DFT results

nitrogen incorporated in place of oxygen in an amorphous InGaZnO$_4$ network quenched at 3 kelvin per picosecond, O site coordinated by one Ga (1.88 Å), two Zn (2.02, 2.10 Å) and one In (2.29 Å) in the pristine host by HISS (remark: a learned potential made the glass; not checked against measurements, and a related check on crystals missed; one site in one model) → energy change on filling the oxygen vacancy from ½N$_2$ (charge 0 before and -1 after, Fermi level at the conduction band edge, negative if favourable) -0.83 eV, energy change on filling the oxygen vacancy from ½N$_2$ (charge +2 before and -1 after, Fermi level at the conduction band edge, negative if favourable) -1.03 eV
a-Ga-Zn-O (cation ratio Ga:Zn = 1:5), Zn atom (with a share of the trapped electrons; neighbours O at 1.97, 1.97 and 2.17 Å; nearest metal Zn at 2.53 Å; 2.25 Å from the defect) at an O vacancy (charge 0; the missing O was bonded to 4 Zn; nearest metals Zn at 1.5 Å, Zn at 1.6 Å, Zn at 2.3 Å, Zn at 2.4 Å and Zn at 3.6 Å) by r2SCAN ΔSCF (remark: not checked against measurements; a learned potential made the glass) → zinc 2p core-level binding energy minus its mean value in the film without defects 0.16 eV